First-principles data

crystal & space group & system & experiment & functional & calculated Eg [eV] \\
\hline
C14H22Cl2Cu2N4O2 & P-1 & at 2 GPa & - & r2SCAN+D3(BJ) & 0.89 \\
Tl₂SnSe₃ (thallium tin selenide) & P-1 & - & Tl2SnSe3 (Pnma): band gap 1.3 eV & HSE06 & 1.20 \\
Zn₇STe₆ & I-4m2 & - & - & HSE06 & 2.11 \\
TaRh2Al5 & I4/mmm & at 6 GPa & - & HSE06 & 0.00 \\
In₆Al₃GaP₁₀ (indium aluminum gallium phosphide) & Pm & -3% biaxial strain parallel to (100) & - & r2SCANh & 1.82 \\
ZrCr₂Ge₂ (zirconium chromium germanide) & I4/mmm & under 7.5 GPa pressure & - & PBEsol & 0.00 \\
LiSr₂RuO₆ (lithium strontium ruthenium oxide) & I4/m & - & - & HSE06 & 0.00 \\
Ti₂MnCoSb₂ (titanium manganese cobalt antimonide) & R3m & - & - & PBEsol+DMFT & 0.00 \\